When the (10-10) surface of Ti2CrN3 in P-3m1 (7.7 Å film) is calculated with GGA-PBEsol, the E_surf is 2.8 J m-2.
When LiAlS2 in R3m is calculated with GW (G0W0@PBE), the theoretical bandgap energy is 3.2 eV.
We ran GGA-PBEsol on MnCoTe in F-43m and found that its length of lattice vector a is 5.769 angstrom.
We ran LDA on Sb_Si (next to 3 C) in GeSi3C3Sn in P3m1, No. 156 (1 in 12) (remark: doubtful: it includes the strain energy of another functional's geometry) and found that its energy of substitution is 2.3 eV.
We ran GGA-PBEsol on Zn_Ga (site 2 of 2) in scandium indium gallium nitride Sc3InGa2N6 in Cm, No. 8 (1 in 4) and found that its length of lattice vector a is 16.09 angstrom, its lattice parameter b is 3.157 angstrom, its lattice parameter c is 5.443 angstrom, its mean dopant–neighbour distance over the 6 closest atoms is 2.216 angstrom and its ΔV/V (per-atom volumes) is 0.491 %.
When a (100)-oriented surface of hafnium tungsten telluride HfWTe8 in P422, No. 89 (13.2 Å film) is calculated with RPBE, the electron work function is 4.6 eV.
When a free-standing 2D crystal of tin zinc selenide SnZnSe2 in R3m, No. 160 (3 layers) is calculated with GGA-PBE (remark: doubtful), the EA is 4.0 eV.
We ran GGA-PBEsol on a (100)-oriented surface of cadmium mercury telluride Cd3Hg2Te5 in I-4m2, No. 119 (6.9 Å film) and found that its EA is 4.0 eV.